[r2SCAN molecular dynamics] α-cristobalite SiO2(101) with 4.9 single silanols per nm², after adding 2.5 HCl per nm², one impact of a neutral 50 eV Ar atom, incident along the normal, aimed at a point 0.1 Å from the highest Si atom, on a line that passes 1.16 Å from H 0.5 Å above the top and 0.81 Å from O 0.1 Å below the top, slab at 0 K, at the moment of the greatest force on the projectile (remark: one trajectory, not a mean): force experienced by the projectile = 33.7 eV/Å, projectile–nearest O distance = 1.54 Å, kinetic energy of the projectile = 32.62 eV